At the PBEsol level, chalcopyrite MgSiP2 (I-42d) shows a formation energy of -0.4 eV/atom.

At the r2SCAN level, tetragonal AgTa2 (P4/nmm) shows a formation energy of 0.1 eV/atom.

At the LDA level, monoclinic La3NOS2 (C2/m) (remark: doubtful: it includes the strain energy of another functional's geometry) shows a formation energy of -2.5 eV/atom.

According to PBEsol, rhombohedral AsBi4Ga4In (R3m) (remark: without LO-TO splitting) has a highest zone-center phonon frequency of 228 cm-1.

According to PET-MAD-S 1.6 (machine-learned potential), monoclinic Cd2Mg2STe3 (Cm) has a volume of 32 Å³/atom.

At the r2SCAN level, trigonal AsB3N2 (P3m1) (at p = 4 GPa) shows a resistivity times mean free path, ρλ (along c) of 48.25 10⁻¹⁶ Ω m².

According to PBEsol, orthorhombic BrClO4Pb2Sb2 (Amm2) (uniaxially strained by +1.6% along [001]) has a lowest optical phonon at the zone centre (negative if imaginary) of 59.34 cm⁻¹, a mean electronic relative permittivity of 6.104 and a long-wavelength refractive index (mean over directions) of 2.471.

According to PBEsol+SOC, tetragonal Al3Ga3Mn4Ru2 (I4/mmm) has a net magnetic moment of 0.9 μB/atom.